Calculated properties

Within r²SCAN+rVV10, cubic ZnS (110) grown on NaMgF3 (001) is found to have a W_sep of 0.746 J/m², a minimum atom–atom distance between film and substrate of 2.07 Å and a dipole-induced potential shift at the interface of 1.13 eV.
BaS (100) grown on KCl (100) was studied in r²SCAN+rVV10, where its W_sep equals 0.595 J/m², its minimum atom–atom distance between film and substrate equals 3.18 Å and its dipole-induced potential shift at the interface equals 0.113 eV.
Within r²SCAN+rVV10, NdGa2 (0001) grown on A15 W (100), fit 2 is found to have a W_sep of 4.01 J/m², a minimum atom–atom distance between film and substrate of 2.58 Å and a ΔΦ (NdGa2 relative to W) of 0.0891 eV.
Within r²SCAN+rVV10, WC (10-11) grown on SrTa2O6 (100) (remark: this method failed a lab check: work of separation) is found to have a W_sep of 1.89 J/m².
MgSe (100) grown on GaAs (100), fit 2 was studied in r²SCAN+rVV10, where its W_sep equals 0.926 J/m², its minimum atom–atom distance between film and substrate equals 2.71 Å and its dipole-induced potential shift at the interface equals -0.799 eV.
Within r²SCAN+rVV10, Rh (111) grown on SrPd2 (111) is found to have a W_sep of 2.68 J/m², a minimum atom–atom distance between film and substrate of 2.69 Å and a ΔΦ (Rh relative to SrPd2) of 2.24 eV.
Within r²SCAN+rVV10, Mo3Si (110) grown on Ni3Se2 (01-12) is found to have a W_sep of 3.63 J/m², a minimum atom–atom distance between film and substrate of 2.39 Å and a ΔΦ (Mo3Si relative to Ni3Se2) of -0.983 eV.
NiSb (0001) grown on CaF2 (111) was studied in r²SCAN+rVV10 (remark: this method failed a lab check: work of separation), where its W_sep equals 1.01 J/m².
ZnSnF6 (01-12) grown on AgScO2 (0001) was studied in r²SCAN+rVV10, where its W_sep equals 0.426 J/m², its minimum atom–atom distance between film and substrate equals 2.26 Å and its dipole-induced potential shift at the interface equals 1.73 eV.
Within r²SCAN+rVV10, P63/mmc BaAgSb(0001) on R-3c Al2O3(0001) is found to have a W_sep of 1.40 J/m², a minimum atom–atom distance between film and substrate of 2.53 Å and a dipole-induced potential shift at the interface of -0.710 eV.
PbF2 (111) grown on ThOTe (001) was studied in r²SCAN+rVV10, where its W_sep equals 0.553 J/m², its minimum atom–atom distance between film and substrate equals 2.18 Å and its dipole-induced potential shift at the interface equals -0.741 eV.
Within r²SCAN+rVV10, Pt (111) grown on Zn (0001) is found to have a W_sep of 3.16 J/m², a minimum atom–atom distance between film and substrate of 2.47 Å and a ΔΦ (Pt relative to Zn) of 1.63 eV.